Simulation summary

compound & system & theory & largest persistent d-electron local moment in the paramagnet [μ_B] & largest instantaneous d-shell moment m$_{inst}$ [μ_B] & quasiparticle mass renormalisation \\
\hline
RhWTi$_2$ & film with its surfaces parallel to the (110) planes, about 9 Å thick & PBEsol+DMFT & 0.155 & 1.605 & 1.102 \\